compound, system, method, "shortest hydrogen bond donated by the adsorbate's I-H group, H···O distance [Å]", "largest I-H bond length change, adsorbed minus free molecule [Å]"
HI adsorbed on α-quartz SiO2(0001) with 9.7 geminal silanols per nm², "coverage 0.70 per nm², intact", r2SCAN+rVV10, 2.22, 0.008